Simulation summary

| formula | system | theory | remark | ¹⁷O quadrupole coupling C_Q (eQV_zz/h) [MHz] |
|---|---|---|---|---|
| amorphous InGaZnO4 of low density (4.75 g/cm³) | O atom (bonded to 2 Ga and 1 Zn; 2.82 Å from the defect) (the lower in coupling of 2 such) at an O vacancy (charge 0; the missing O was bonded to 1 In, 1 Ga and 1 Zn; nearest metals Ga at 1.5 Å, In at 1.9 Å, Zn at 2.2 Å, Ga at 3.3 Å and Ga at 3.4 Å) | LAK on r2SCAN geometries | such values missed their lab check; a learned potential made the glass | -3.92 |